According to ωB97X-D3(BJ), gaseous Si(OH)2(OMe)⁻ (singlet, anion of: dihydroxo(methoxo)silicon) has a ZPE of 1.894 eV.
At the r2SCAN meta-GGA level, a Ga atom (neighbours O at 1.84, 1.88, 1.93, 2.01 and 2.11 Å; nearest metal Zn at 3.02 Å) in amorphous In-Ga-Zn-O (In:Ga:Zn = 2:2:1) (defect-free, quenched sample 5) (remark: not checked against measurements; a learned potential made the glass) shows an initial-state Ga 1s core-level shift (CLS) from the mean Ga binding energy in the defect-free film of -0.36 eV.
According to harmonic transition-state theory on rev-vdW-DF2, the reaction SiHCl3* → SiCl3* + H* on Co/Si-terminated CoSi(100) (remark: this method missed its lab check on barriers; a pose with a barely broken bond is lower; it probably has a faster way to split; an earlier saddle may be higher; further bonds break past the saddle) has a log10 of the forward rate constant in s⁻¹ at 200 °C of 13.0, a log10 of the forward rate constant in s⁻¹ at 300 °C of 13.1 and a log10 of the forward rate constant in s⁻¹ at 400 °C of 13.0.
At the r2SCAN meta-GGA level, a Zn atom (bonded to 5 O; to 4 O without the defect; 2.45 Å from the defect) at interstitial H (charge +1; as a hydroxyl; nearest metals Zn at 2.5 Å, Ga at 2.5 Å, In at 2.6 Å, Ga at 2.7 Å and In at 2.8 Å) in amorphous In-Ga-Zn-O (In:Ga:Zn = 2:1:1) (remark: not checked against measurements; a learned potential made the glass; without the cell's charged background, about 0.2 eV higher per unit of positive charge; with the core hole its sign may differ) shows an initial-state Zn 1s core-level shift (CLS) from the mean Zn binding energy in the defect-free film of 0.18 eV and an initial-state chemical shift of the Zn 1s XPS binding energy from the same atom's defect-free value of 0.34 eV.
According to dielectric-dependent r2SCAN hybrid on r2SCAN geometries, substitutional Nb on the Si site at the core of a vacancy-type Frank partial in silicon in Fd-3m (Burgers vector 1/3⟨111⟩, line along ⟨110⟩, fault plane (111), core structure: 5/7 ring, with every atom fourfold, one defect per 15.4 Å of line) (remark: the same calculation in r2SCAN missed its lab check) has an Eb to the dislocation (q = 0, Eb > 0 attractive) of 2.27 eV.
At the r2SCAN meta-GGA level, a (0 0 1) slab of indium in I4/mmm (body-centred tetragonal structure, 17.7 Å slab, relaxed in the 1×1 cell, cut between atomic planes 2.52 Å apart) (remark: in r2SCAN the structure is unstable, or nearly so, even before it's strained) shows a vacuum work function of 4.1 eV. Measurements on In (tetragonal, I4/mmm) find a work function of 4.12 eV.
At the transition-state theory on CCSD(T)//PBE0-D3(BJ) level, the gas-phase reaction VH4 + NH3 → VH3(NH2) + H2 (remark: not checked against measurements; a large T1 diagnostic; the reactants first form a complex; the barrier from the reactants' complex may be much higher; at the collision or kT/h limit) shows a base-10 logarithm of the per-molecule reaction rate in s⁻¹ at 300 °C and p(co-reactant) = 100 Pa of 7.0 and a base-10 logarithm of the per-molecule reaction rate in s⁻¹ at 400 °C and p(co-reactant) = 100 Pa of 6.9.
According to rev-vdW-DF2, outward diffusion of O at the Al-terminated θ-CuAl2(001) surface (the most weakly bound atom of an adsorbed layer of 9.6 O atoms/nm² (7 per cell), with the others left on the surface, from its most stable site up to 2.15 Å deep to that on the surface) (remark: not checked against measurements; the layer reconstructs the surface, and other reconstructions may be lower; a host atom moved far off its site; a whole plane shifted sideways, so it may depend on the slab's size) has a zero-point-exclusive overall barrier height of 0.83 eV, a ZPE(TS) − ZPE(IS) of -0.03 eV and a ν0(300 °C) of 6.6e+12 s⁻¹.